Simulation summary

r²SCAN predicts that cleavage through a sheet of In on Cu sites in the (111) plane of Cu (Fm-3m) (18.09 In per nm² or 1 per primitive cell of the plane, neutral cell, cut between atomic planes 2.06 Å apart) (remark: not checked against measurements) has a W_sep(with In) − W_sep(pure) per In atom for rigid cleavage of -0.68 eV, a maximum traction under rigid separation of 7.33 GPa and a relative change in maximum cleavage stress compared with the pristine crystal of -67.0 %.